First-principles data

gas-phase ion-pair formation e⁻ + ZnMe(StBu) → Zn(StBu)⁺ + CH3⁻ + e⁻ by r²SCAN-D4//ωB97X-D3(BJ) (remark: not checked against measurements) -> thermochemical threshold energy at 0 K 10.62 eV
aqueous cleavage of the Si-N bond of Si(OH)3-NH2 (a cluster model of silicon nitride) by water (helped by NH4⁺), microsolvated by 3 extra waters, 1 mol/L etchant, associative route by LC-ωPBE-D3(BJ)/SMD//B3LYP-D4 (remark: this method missed its lab check) -> Gibbs energy of the product complex relative to the separated reactants (25 °C) -27.8 kJ/mol
the gas-phase reaction PCl2(OtBu) → PCl2 + OtBu by a collision-limit estimate on r²SCAN-D4//PBE0-D3(BJ) (remark: not checked against measurements) -> log10 of an upper bound on the high-pressure rate constant in s⁻¹ (200 °C) -17.0, log10 of an upper bound on the high-pressure rate constant in s⁻¹ (300 °C) -10.6, log10 of an upper bound on the high-pressure rate constant in s⁻¹ (400 °C) -6.1
amorphous InGaZnO4 (cooled at 3 K/ps), O atom (bonded to 3 In and 1 Ga at 1.92 to 2.42 Å), defect-free, quenched sample 7 by r²SCAN (remark: such values missed their lab check; a learned potential made the glass) -> quadrupole coupling C_Q of ¹⁷O -2.91 MHz, field-gradient asymmetry η 0.31
amorphous oxide with a metal composition of In:Ga:Zn = 2:1:1, O atom (bonded to 1 In and 4 Zn; to 1 In and 3 Zn without the defect; 3.06 Å from the defect) at an O vacancy holding one H (charge -1; as H on metal; the missing O was bonded to 3 In and 1 Zn; nearest metals In at 2.0 Å, In at 2.1 Å, Zn at 2.3 Å, In at 2.5 Å and Zn at 3.3 Å) by LAK on r²SCAN geometries (remark: such values missed their lab check; a learned potential made the glass; it may ionize in a larger cell; metals trap two of the electrons, and in HSE06 such forms are almost never as stable as charge +1; includes a lasting rearrangement of the glass) -> quadrupole coupling C_Q of ¹⁷O 1.75 MHz
gallium zinc oxide (amorphous, 1 Ga per 5 Zn), Zn atom (neighbours O at 1.96, 1.99, 2.00 and 2.01 Å; nearest metal Zn at 2.80 Å; 3.87 Å from the defect) at an O vacancy (charge +1; the missing O was bonded to 4 Zn; nearest metals Zn at 1.5 Å, Zn at 2.0 Å, Zn at 2.0 Å, Zn at 2.9 Å and Zn at 3.5 Å) by LAK on r²SCAN geometries (remark: a learned potential made the glass; this form is never the stable one in HSE06) -> net s spin on the atom (in its PAW sphere) 0.001 electrons, net p spin on the atom (in its PAW sphere) 0.000 electrons, net d spin on the atom (in its PAW sphere) 0.002 electrons
CH2NH2(ads) → CH2NH(ads) + H(ads) on the W(110) surface by harmonic transition-state theory on rev-vdW-DF2 (remark: this method missed its lab check on barriers) -> log10 of the forward rate constant in s⁻¹ (200 °C) 4.6, log10 of the forward rate constant in s⁻¹ (300 °C) 6.1, log10 of the forward rate constant in s⁻¹ (400 °C) 7.1, log10 of the backward rate constant in s⁻¹ (300 °C, per site at unit coverages) -3.0
gaseous SiH3(NsBu2), name: (di-sec-butylamino)silane (DSBAS) by binary-encounter-Bethe (BEB) theory on Hartree-Fock orbitals with an ωB97M-V threshold (remark: not checked against measurements) -> peak total electron-impact ionization cross section 27.0 Å², electron energy at the peak of the ionization cross section 74 eV
wurtzite beryllia, point defect Cl_{O} by DD-RSH-CAM (remark: the host's gap may be too wide; this method missed its lab check) -> transition level above valence band (+1/-1) 9.81 eV, transition level below conduction band (+1/-1) 1.86 eV
TiH(NH2)F adsorbed on N/Ti-terminated TiN(100) by rev-vdW-DF2 -> Ti-H bond length within the adsorbate 1.81 Å, Ti-N bond length within the adsorbate 2.04 Å, longest N-H bond length within the adsorbate 1.03 Å
cyclo[CCHCHCHCHCH] adsorbed on Co(0001) by RPBE//rev-vdW-DF2 (remark: the same calculation in rev-vdW-DF2 missed its lab check) -> formation energy (against CH4(g) and H2(g)) 8.26 eV
pentatitanium trisilicide [P63/mcm], solute Mo atoms, chemical potentials bounded by the elemental phases or spontaneous vacancy formation, competing compounds not considered by PBEsol on r²SCAN geometries (remark: not checked against measurements; a lower, disordered structure isn't counted; this route is in doubt) -> equilibrium activation energy of diffusion as an interstitial, from its most stable site (Ti-rich) 2.90 eV, equilibrium activation energy of diffusion as an interstitial, from its most stable site (Si-rich) 4.24 eV
amorphous Si2N2O with surface coverages of 1.7 nm⁻² for NH2, 3.4 nm⁻² for OH and 3.4 nm⁻² for NH, reaction O-H* + Si3H8 → O-SiH(SiH3)2* + H2, in-plane cell area 1.18 nm², pressure of the gas 10 Pa by transition-state theory on optB88-vdW//r²SCAN+rVV10 (remark: r2SCAN+rVV10 missed its lab check on sticking probabilities; its edge-sharing tetrahedra may be unusually reactive; one patch of a glass that a learned potential made; the slab has a lower form) -> Arrhenius activation energy of the reaction from the adsorbed state (250 °C) 1.34 eV, log10 of the rate constant of the reaction from the adsorbed state in s⁻¹ (250 °C) -0.4, log10 of the reverse rate constant in s⁻¹ (250 °C) -6.4, log10 of the reaction probability per collision (250 °C) -11.9
gaseous Ti(NMe2)⁺, triplet, cation of: (dimethylamido)titanium by PBE0-D3(BJ)//ωB97X-D3(BJ) (remark: the singlet is spin-contaminated, so the true gap is probably about twice this) -> electronic energy of the singlet relative to the triplet 0.41 eV
gas-phase reaction HfI4 + Si(OH)(OSiH3)3 → Hf(OH)I3 + SiI(OSiH3)3, second reactant: a molecular model of a lone silanol; surface modeled: silica by transition-state theory with Eckart tunneling on PW6B95-D3(BJ)//ωB97X-D3(BJ) (remark: not checked against measurements; another of the model's groups binds in the highest saddle, which may lie too low) -> log10 of the rate constant in cm³ molecule⁻¹ s⁻¹ (100 °C, high-pressure limit) -19.3, log10 of the rate constant in cm³ molecule⁻¹ s⁻¹ (200 °C, high-pressure limit) -19.0, log10 of the rate constant in cm³ molecule⁻¹ s⁻¹ (300 °C, high-pressure limit) -18.7, log10 of the rate constant in cm³ molecule⁻¹ s⁻¹ (400 °C, high-pressure limit) -18.4
SiBr3CH3(ads) → SiBr2CH3(ads) + Br(ads) on the Mo(110) surface by r²SCAN+rVV10//rev-vdW-DF2 (remark: not checked against measurements) -> reaction energy (each species adsorbed separately) -1.38 eV